(0001)-oriented Ba3Co(CN)3 surface (space group No. 176), Ba3Co(CN)3-terminated, with Ba3Co(CN)3 beneath | r²SCAN | outer atoms move out from slab middle (Ba): -0.08 Å | outer atoms move out from slab middle (Co): -0.18 Å | outer atoms move out from slab middle (C): 0.00 Å | outer atoms move out from slab middle (N): 0.00 Å
(11-20)-oriented ATO-type AlPO4 surface, O-terminated, with AlPO beneath | r²SCAN | outer atoms move out from slab middle (O): -0.83 Å